Computed values

Within ωB97M-V/SMD//B3LYP-D4, the second transition state in the aqueous cleavage of the B-O bond of B(OH)2-OSi(OH)3 (a cluster model of borosilicate glass) by acid hydrolysis with H3O⁺ (2 further explicit waters, etchant at 1 mol/L, associative path; at this point: H transfer) (remark: a structure keeps a stray imaginary mode) is found to have a bond order (Wiberg) of the B–O linkage to the departing fragment of 0.66, a charge of the central B in Knizia's intrinsic atomic orbital scheme of 0.92 e and an IAO atomic charge on the departing O atom of -0.82 e.